Within rVV10, Se(Br) in ZrIBr2 [Cmcm] (1 in 16) is found to have a density of electronic states g(E) within roughly 0.4 eV on either side of the Fermi level of 0.457 states/eV per atom.
Within r2SCAN, the (010) facet of PdGaF6 [P-1] (7.5 Å film) is found to have a surface energy γ of 0.55 J/m².
Within PET-OMat-S+D3(BJ) (machine-learned potential), Ti4Au4Al3Tl [P-43m] is found to have a G_VRH of 53.02 GPa, a Hill-averaged Young's modulus of 138.9 GPa, a max. Γ phonon freq. (computed cell) of 329.6 cm⁻¹, a mixing energy relative to TiAuAl and TiAuTl in the F-43m structure of -0.347 meV per atom, a Poisson's ratio (Voigt–Reuss–Hill average) of 0.310 and a longitudinal wave speed cL in a polycrystal of 4.563 km/s.
Within HSE06, Rb2TiBr4Cl2 [I4/mmm] is found to have an atomic volume of 32.5 A^3/atom.